Relaxed structures from a DFT study of Al(CH3)3 adsorbed on Al/Rh-terminated RhAl(110) precovered with 7.9 CH3 per nm²

They can include metastable forms and reference structures, such as a clean host or a free molecule. Learned potentials proposed many of the starting structures, and made any amorphous part.

A slab (Al33C11H33Rh32), relaxed in rev-vdW-DF2 with the first 32 atoms held:
109
Lattice="10.3569 0 0 -3.4523 9.7646 0 0 0 25" pbc="T T F"
Rh 0.863 1.221 6
Al 3.452 1.221 6
Rh 6.042 1.221 6
Al 8.631 1.221 6
Al 0 3.662 6
Rh 2.589 3.662 6
Al 5.178 3.662 6
Rh 7.768 3.662 6
Rh -0.863 6.103 6
Al 1.726 6.103 6
Rh 4.315 6.103 6
Al 6.905 6.103 6
Al -1.726 8.544 6
Rh 0.863 8.544 6
Al 3.452 8.544 6
Rh 6.042 8.544 6
Al 0 0 8.114
Rh 2.589 0 8.114
Al 5.178 0 8.114
Rh 7.768 0 8.114
Rh -0.863 2.441 8.114
Al 1.726 2.441 8.114
Rh 4.315 2.441 8.114
Al 6.905 2.441 8.114
Al -1.726 4.882 8.114
Rh 0.863 4.882 8.114
Al 3.452 4.882 8.114
Rh 6.042 4.882 8.114
Rh -2.589 7.324 8.114
Al 0 7.324 8.114
Rh 2.589 7.324 8.114
Al 5.179 7.324 8.114
Rh 0.839 1.237 10.192
Rh 6.066 1.204 10.189
Rh 2.613 3.645 10.19
Rh 7.741 3.68 10.192
Rh -0.839 6.085 10.189
Rh 4.289 6.122 10.19
Rh 6.067 8.525 10.189
Rh 0.836 8.562 10.19
Al 3.451 1.227 10.269
Al 8.625 1.22 10.268
Al -0.002 3.667 10.27
Al 5.173 3.662 10.268
Al 1.72 6.102 10.267
Al 6.903 6.108 10.268
Al -1.732 8.543 10.27
Al 3.451 8.55 10.265
Rh 7.752 0.008 12.32
Rh 4.304 2.454 12.324
Rh 0.851 4.893 12.329
Rh 7.754 7.329 12.326
Rh 2.546 0.032 12.367
Al 5.154 0.023 12.36
Al 10.322 0.014 12.362
Al 1.7 2.468 12.361
Al 6.872 2.456 12.371
Rh 9.448 2.471 12.366
Al 3.421 4.899 12.368
Rh 5.996 4.915 12.362
Al 8.606 4.905 12.369
Al -0.028 7.338 12.362
Al 5.154 7.348 12.369
Rh 2.547 7.355 12.357
C 5.019 1.977 14.354
C 1.509 4.43 14.376
C -1.928 6.834 14.364
C 4.985 9.284 14.352
C 2.357 0.177 14.534
C 9.197 2.643 14.518
C 5.719 5.109 14.51
C 2.288 7.546 14.503
H 4.979 0.927 14.688
H 5.999 2.367 14.68
H 1.46 3.379 14.701
H 2.485 4.817 14.709
H -1.968 5.781 14.691
H -0.952 7.225 14.695
H 4.943 8.235 14.688
H 5.963 9.673 14.679
H 7.67 0.067 14.92
H 2.434 1.218 14.871
H -0.33 2.065 14.949
H 8.258 2.207 14.884
H 4.256 2.527 14.922
H -1.081 3.673 14.885
H 6.543 4.527 14.948
H 4.775 4.685 14.875
H 0.736 4.979 14.935
H 5.804 6.14 14.875
H 3.11 6.961 14.941
H 1.344 7.128 14.873
H 7.655 7.371 14.931
H 2.381 8.577 14.867
H -0.247 9.362 14.925
H -2.039 9.492 14.87
H 9.986 0.414 17.023
H 2.029 2.751 17.021
H 6.978 8.452 17.008
H -0.152 7.564 17.123
H 3.735 2.284 17.242
H 1.121 8.809 17.171
Al 2.214 0.162 17.326
C -3.143 9.43 17.46
C 2.703 2.06 17.554
C 0.134 8.53 17.571
H 6.939 9.35 18.527
H 2.632 2.328 18.623
H 0.278 8.341 18.65

A slab (Al33C11H33Rh32), relaxed in rev-vdW-DF2 with the first 32 atoms held:
109
Lattice="10.3569 0 0 -3.4523 9.7646 0 0 0 25" pbc="T T F"
Rh 0.863 1.221 6
Al 3.452 1.221 6
Rh 6.042 1.221 6
Al 8.631 1.221 6
Al 0 3.662 6
Rh 2.589 3.662 6
Al 5.178 3.662 6
Rh 7.768 3.662 6
Rh -0.863 6.103 6
Al 1.726 6.103 6
Rh 4.315 6.103 6
Al 6.905 6.103 6
Al -1.726 8.544 6
Rh 0.863 8.544 6
Al 3.452 8.544 6
Rh 6.042 8.544 6
Al 0 0 8.114
Rh 2.589 0 8.114
Al 5.178 0 8.114
Rh 7.768 0 8.114
Rh -0.863 2.441 8.114
Al 1.726 2.441 8.114
Rh 4.315 2.441 8.114
Al 6.905 2.441 8.114
Al -1.726 4.882 8.114
Rh 0.863 4.882 8.114
Al 3.452 4.882 8.114
Rh 6.042 4.882 8.114
Rh -2.589 7.324 8.114
Al 0 7.324 8.114
Rh 2.589 7.324 8.114
Al 5.179 7.324 8.114
Rh 0.844 1.234 10.147
Rh 6.015 1.223 10.219
Al 8.624 1.209 10.247
Rh 7.8 3.639 10.159
Al 0.009 3.673 10.248
Rh 2.61 3.667 10.221
Rh -0.874 6.128 10.22
Rh 4.336 6.089 10.209
Rh 6.044 8.524 10.22
Rh 0.84 8.561 10.205
Al 3.449 1.239 10.258
Al 5.185 3.654 10.261
Al 1.725 6.108 10.259
Al 6.916 6.101 10.261
Al -1.743 8.543 10.258
Al 3.448 8.545 10.258
Al 10.333 0.036 12.295
Rh 2.524 0.052 12.28
Rh -0.852 2.434 12.323
Al 6.947 2.435 12.297
Al 1.685 2.452 12.298
Al -1.706 4.845 12.303
Rh 6.103 4.845 12.285
Rh 2.583 7.332 12.325
Rh 7.758 0.003 12.362
Rh 4.314 2.455 12.441
Rh 0.859 4.891 12.362
Al 3.446 4.91 12.389
Al 0.008 7.335 12.388
Al 5.155 7.32 12.389
Rh 7.761 7.327 12.441
Al 1.716 9.757 12.387
C 4.904 1.269 14.233
C 3.768 3.677 14.235
C 6.928 4.28 14.249
C -1.27 7.184 14.232
C 6.438 7.459 14.236
C 1.908 0.504 14.314
H 5.149 0.192 14.373
H 3.437 4.731 14.383
H -0.171 7.306 14.373
H 5.335 7.416 14.382
C 7.68 0.048 14.521
C -0.628 2.277 14.459
C 0.797 4.954 14.521
H 6.913 3.223 14.568
H 7.926 4.632 14.563
H 0.937 0.124 14.658
H 1.939 1.549 14.655
H 5.74 1.781 14.719
H 2.981 3.101 14.737
H -1.48 6.23 14.726
H 6.715 8.398 14.729
H 9.658 1.252 14.82
H 4.013 1.39 14.845
H 0.31 2.697 14.819
H 4.682 3.612 14.824
H 6.808 6.626 14.834
Al 2.606 7.332 14.799
H -1.676 7.992 14.837
H 7.601 1.079 14.883
H 8.912 2.849 14.916
H -0.202 4.695 14.888
H 6.199 4.808 14.874
H -0.766 9.725 14.857
H 1.497 4.237 14.961
H 1.007 5.927 14.995
H 3.375 9.303 15
H 5.132 9.388 14.964
H 4.708 5.848 15.758
H 0.519 8.809 15.847
C 3.855 6.448 16.091
C 1.375 8.194 16.145
H 3.228 5.804 16.735
H 4.248 7.251 16.74
H 0.985 7.381 16.782
H 2.013 8.818 16.796

A slab (Al33C11H33Rh32), relaxed in rev-vdW-DF2 with the first 32 atoms held:
109
Lattice="10.3569 0 0 -3.4523 9.7646 0 0 0 25" pbc="T T F"
Rh 0.863 1.221 6
Al 3.452 1.221 6
Rh 6.042 1.221 6
Al 8.631 1.221 6
Al 0 3.662 6
Rh 2.589 3.662 6
Al 5.178 3.662 6
Rh 7.768 3.662 6
Rh -0.863 6.103 6
Al 1.726 6.103 6
Rh 4.315 6.103 6
Al 6.905 6.103 6
Al -1.726 8.544 6
Rh 0.863 8.544 6
Al 3.452 8.544 6
Rh 6.042 8.544 6
Al 0 0 8.114
Rh 2.589 0 8.114
Al 5.178 0 8.114
Rh 7.768 0 8.114
Rh -0.863 2.441 8.114
Al 1.726 2.441 8.114
Rh 4.315 2.441 8.114
Al 6.905 2.441 8.114
Al -1.726 4.882 8.114
Rh 0.863 4.882 8.114
Al 3.452 4.882 8.114
Rh 6.042 4.882 8.114
Rh -2.589 7.324 8.114
Al 0 7.324 8.114
Rh 2.589 7.324 8.114
Al 5.179 7.324 8.114
Rh 0.839 1.237 10.192
Rh 6.066 1.204 10.189
Rh 2.613 3.646 10.19
Rh 7.741 3.68 10.192
Rh -0.839 6.085 10.189
Rh 4.288 6.122 10.189
Rh 6.067 8.526 10.189
Rh 0.836 8.563 10.19
Al 3.451 1.227 10.269
Al 8.625 1.221 10.268
Al -0.003 3.667 10.27
Al 5.172 3.662 10.267
Al 1.72 6.102 10.268
Al 6.903 6.108 10.268
Al -1.732 8.543 10.27
Al 3.451 8.55 10.265
Rh 7.753 0.007 12.32
Rh 4.304 2.455 12.323
Rh 0.85 4.893 12.33
Rh 7.754 7.329 12.328
Rh 2.547 0.032 12.367
Al 5.155 0.023 12.359
Al 10.323 0.014 12.363
Al 1.7 2.468 12.361
Al 6.872 2.456 12.371
Rh 9.448 2.471 12.365
Al 3.422 4.899 12.368
Rh 5.996 4.915 12.361
Al 8.606 4.905 12.369
Al -0.028 7.338 12.362
Al 5.154 7.348 12.368
Rh 2.548 7.355 12.357
C 5.029 1.975 14.349
C 1.5 4.435 14.38
C -1.938 6.841 14.369
C 4.983 9.288 14.354
C 2.365 0.177 14.535
C 9.187 2.65 14.515
C 5.713 5.109 14.509
C 2.283 7.551 14.503
H 4.989 0.925 14.684
H 6.01 2.364 14.674
H 1.451 3.383 14.706
H 2.476 4.823 14.714
H -1.983 5.788 14.697
H -0.961 7.228 14.699
H 4.94 8.238 14.69
H 5.96 9.677 14.682
H 7.667 0.071 14.921
H 2.44 1.219 14.871
H -0.338 2.077 14.948
H 8.25 2.211 14.882
H 4.268 2.526 14.919
H -1.096 3.682 14.882
H 6.535 4.525 14.948
H 4.767 4.687 14.873
H 0.727 4.984 14.938
H 5.799 6.14 14.874
H 3.104 6.965 14.941
H 1.338 7.135 14.872
H 7.646 7.382 14.934
H 2.376 8.582 14.865
H -0.236 9.364 14.925
H -2.03 9.491 14.872
H 10.015 0.546 17.016
H 2.178 2.767 17.01
H 6.925 8.564 17.005
H -0.257 7.524 17.125
H 1.078 8.704 17.172
Al 2.229 0.172 17.326
H 3.855 2.215 17.26
C -3.151 9.531 17.456
C 2.808 2.044 17.556
C 0.077 8.475 17.573
H 6.926 9.465 18.523
H 2.733 2.32 18.623
H 0.211 8.28 18.652

A slab (Al33C11H33Rh32), relaxed in rev-vdW-DF2 with the first 32 atoms held:
109
Lattice="10.3569 0 0 -3.4523 9.7646 0 0 0 25" pbc="T T F"
Rh 0.863 1.221 6
Al 3.452 1.221 6
Rh 6.042 1.221 6
Al 8.631 1.221 6
Al 0 3.662 6
Rh 2.589 3.662 6
Al 5.178 3.662 6
Rh 7.768 3.662 6
Rh -0.863 6.103 6
Al 1.726 6.103 6
Rh 4.315 6.103 6
Al 6.905 6.103 6
Al -1.726 8.544 6
Rh 0.863 8.544 6
Al 3.452 8.544 6
Rh 6.042 8.544 6
Al 0 0 8.114
Rh 2.589 0 8.114
Al 5.178 0 8.114
Rh 7.768 0 8.114
Rh -0.863 2.441 8.114
Al 1.726 2.441 8.114
Rh 4.315 2.441 8.114
Al 6.905 2.441 8.114
Al -1.726 4.882 8.114
Rh 0.863 4.882 8.114
Al 3.452 4.882 8.114
Rh 6.042 4.882 8.114
Rh -2.589 7.324 8.114
Al 0 7.324 8.114
Rh 2.589 7.324 8.114
Al 5.179 7.324 8.114
Rh 0.847 1.238 10.161
Rh 5.987 1.243 10.199
Al 8.621 1.206 10.195
Rh 2.62 3.65 10.242
Rh 7.789 3.653 10.161
Rh -0.884 6.128 10.242
Rh 4.351 6.068 10.208
Al 3.442 8.529 10.21
Rh 6.081 8.5 10.199
Rh 0.818 8.566 10.208
Al 3.451 1.251 10.27
Al 0 3.662 10.268
Al 5.191 3.666 10.276
Al 1.731 6.11 10.253
Al 6.934 6.112 10.27
Al -1.726 8.557 10.276
Rh 2.604 7.344 12.231
Rh 4.304 9.748 12.154
Al 10.331 0.024 12.265
Rh 2.591 0.123 12.303
Al 6.936 2.425 12.265
Rh 9.435 2.359 12.315
Rh 0.864 4.883 12.339
Rh 6.157 4.925 12.303
Al 1.656 2.441 12.37
Al -1.703 4.816 12.37
Al 3.437 4.903 12.397
Al 0.025 7.315 12.397
Al 5.173 7.325 12.378
Al 1.729 9.76 12.378
Rh 4.401 2.491 12.481
Rh -2.571 7.421 12.482
C 2.009 0.969 14.267
C 5.306 1.424 14.251
C 3.941 3.853 14.262
C 7.148 4.659 14.267
C -1.133 7.441 14.262
C 6.478 7.918 14.251
H 5.542 0.336 14.366
H 3.501 4.868 14.421
H -0.029 7.365 14.421
H 5.375 7.777 14.367
H 1.734 2.014 14.529
C 9.284 2.144 14.473
H 8.225 4.747 14.529
C 0.919 4.962 14.506
H 6.243 1.888 14.6
H 6.603 8.957 14.6
H 1.182 0.384 14.688
H 6.872 3.684 14.688
H 2.916 0.751 14.84
H 3.262 3.201 14.826
H 4.904 3.909 14.77
H 6.64 5.441 14.84
H -1.521 6.584 14.826
H -1.401 8.368 14.77
H 9.683 1.2 14.862
H 8.262 2.208 14.862
H -0.489 2.967 14.899
H 1.353 4.046 14.927
H -0.089 5.065 14.927
H 1.518 5.81 14.867
H 4.542 1.626 15.01
H 6.925 7.266 15.011
H 4.237 9.652 15.453
H 4.725 5.976 16.417
H 0.605 8.885 16.421
C 4.093 9.453 16.529
Al 2.969 7.862 16.791
H 3.176 5.256 16.933
H 0.444 7.184 16.934
H 7.094 0.598 16.958
H 5.099 9.335 16.963
C 3.843 6.121 17.063
C 1.036 8.102 17.064
H 4.221 6.085 18.102
H 0.877 8.443 18.104

A slab (Al33C11H33Rh32), relaxed in rev-vdW-DF2 with the first 32 atoms held:
109
Lattice="10.3569 0 0 -3.4523 9.7646 0 0 0 25" pbc="T T F"
Rh 0.863 1.221 6
Al 3.452 1.221 6
Rh 6.042 1.221 6
Al 8.631 1.221 6
Al 0 3.662 6
Rh 2.589 3.662 6
Al 5.178 3.662 6
Rh 7.768 3.662 6
Rh -0.863 6.103 6
Al 1.726 6.103 6
Rh 4.315 6.103 6
Al 6.905 6.103 6
Al -1.726 8.544 6
Rh 0.863 8.544 6
Al 3.452 8.544 6
Rh 6.042 8.544 6
Al 0 0 8.114
Rh 2.589 0 8.114
Al 5.178 0 8.114
Rh 7.768 0 8.114
Rh -0.863 2.441 8.114
Al 1.726 2.441 8.114
Rh 4.315 2.441 8.114
Al 6.905 2.441 8.114
Al -1.726 4.882 8.114
Rh 0.863 4.882 8.114
Al 3.452 4.882 8.114
Rh 6.042 4.882 8.114
Rh -2.589 7.324 8.114
Al 0 7.324 8.114
Rh 2.589 7.324 8.114
Al 5.179 7.324 8.114
Rh 0.838 1.238 10.191
Rh 6.066 1.204 10.189
Rh 2.614 3.645 10.19
Rh 7.741 3.68 10.192
Rh -0.839 6.085 10.189
Rh 4.289 6.122 10.19
Rh 6.067 8.526 10.189
Rh 0.836 8.563 10.19
Al 3.451 1.227 10.269
Al 8.625 1.221 10.268
Al -0.003 3.668 10.27
Al 5.173 3.662 10.268
Al 1.72 6.102 10.267
Al 6.903 6.108 10.269
Al -1.732 8.544 10.27
Al 3.451 8.55 10.266
Rh 7.752 0.007 12.322
Rh 4.304 2.454 12.325
Rh 0.851 4.894 12.327
Rh 7.755 7.331 12.327
Rh 2.546 0.033 12.366
Al 5.155 0.023 12.361
Al 10.322 0.014 12.361
Al 1.7 2.469 12.36
Al 6.873 2.456 12.37
Rh 9.449 2.471 12.366
Al 3.421 4.899 12.369
Rh 5.996 4.915 12.363
Al 8.607 4.905 12.368
Al -0.028 7.338 12.363
Al 5.154 7.348 12.369
Rh 2.547 7.355 12.357
C 5.015 1.976 14.356
C 1.515 4.429 14.37
C -1.929 6.843 14.368
C 4.978 9.288 14.357
C 2.342 0.189 14.532
C 9.2 2.645 14.518
C 5.722 5.108 14.511
C 2.283 7.547 14.503
H 4.97 0.926 14.69
H 5.996 2.363 14.682
H 1.467 3.378 14.695
H 2.491 4.817 14.705
H -1.972 5.791 14.695
H -0.953 7.233 14.699
H 4.936 8.238 14.693
H 5.955 9.679 14.684
H 7.661 0.07 14.923
H 2.43 1.231 14.866
H -0.328 2.066 14.95
H 8.261 2.212 14.885
H 4.253 2.53 14.922
H -1.075 3.675 14.885
H 6.545 4.524 14.949
H 4.777 4.686 14.876
H 0.743 4.977 14.931
H 5.809 6.139 14.876
H 3.104 6.961 14.941
H 1.338 7.128 14.871
H 7.653 7.383 14.931
H 2.373 8.577 14.867
H -0.27 9.365 14.927
H -2.059 9.516 14.868
H 9.972 0.274 17.03
H 1.78 2.809 17.022
H 0.051 7.755 17.149
H 7.109 8.356 17.055
H 3.53 2.502 17.17
H 1.206 9.111 17.172
Al 2.212 0.249 17.331
C 2.536 2.186 17.526
C -3.096 9.36 17.483
C 0.25 8.748 17.584
H 2.489 2.453 18.597
H 6.994 9.283 18.553
H 0.419 8.586 18.663
